hydroxylated alpha-Al2O3 (0001) carrying 15.3 × 10¹⁴ bridging OH/cm², band of the rock of CH3 bonded to Si (mixed with the bend of OH bonded to two Al; the 2nd highest in wavenumber of 3 such; 2 modes per cell) at the reacting site after the step O-H* + O-SiMe2(NMe2)* → (O)2SiMe2* + HNMe2 (earlier: SiMe2(NMe2)2 binds at O-H and loses NMe2 as HNMe2), 1.4 nm² cell
functional: rev-vdW-DF2
remark: not checked against measurements; the product may have lower forms
infrared intensity I_⊥ (per cell, field perpendicular to the surface plane): 9.1 km/mol

amorphous In-Ga-Zn oxide (In:Ga:Zn = 4:1:1), O atom (bonded to 2 In, 1 Ga and 1 Zn; 3.52 Å from the defect) at an O vacancy (charge 0; the missing O was bonded to 2 In, 1 Ga and 1 Zn; nearest metals Zn at 1.7 Å, Ga at 1.7 Å, In at 2.4 Å, In at 2.4 Å and Ga at 3.3 Å)
functional: HSE06 on r²SCAN geometries
remark: such values missed their lab check; a learned potential made the glass
¹⁷O quadrupole coupling C_Q (eQV_zz/h): 2.62 MHz

a-InGaZnO (In:Ga:Zn = 1:3:2), Ga atom (bonded to 4 O; 2.96 Å from the defect) at an O vacancy holding two H (charge 0; as two H on metals; the missing O was bonded to 2 Ga and 2 Zn; nearest metals Zn at 1.9 Å, Ga at 2.0 Å, Ga at 2.1 Å, Zn at 2.4 Å and Zn at 3.4 Å)
functional: LAK on r²SCAN geometries
remark: such values missed their lab check; a learned potential made the glass
C_Q(⁷¹Ga): -18.6 MHz

α-cristobalite SiO2(101) surface with 4.9 single silanol groups per nm², band of the C-C stretch of CH2 bonded to two C (mixed with the bend of CH bonded to two C and Ru; one mode per cell) at the reacting site after the step Ru(chd)(CO)3 → Ru(chd)(CO)2* + CO (chd = 1,3-cyclohexadiene), 1.6 nm² cell
functional: rev-vdW-DF2
remark: the product may have lower forms
average interatomic distance in the bonds that stretch: 1.531 Å